{"compound": "amorphous InGaZnO4 of low density (5.53 g/cm³)", "system": "O atom (bonded to 1 In and 2 Ga; 3.13 Å from the defect) at an O vacancy (charge 0; the missing O was bonded to 3 In; nearest metals In at 1.8 Å, In at 2.3 Å, In at 2.3 Å, Ga at 3.6 Å and Zn at 3.6 Å)", "method": "LAK on r²SCAN geometries", "remark": "such values missed their lab check; a learned potential made the glass", "¹⁷O NMR quadrupolar coupling parameter C_Q [MHz]": 4.06}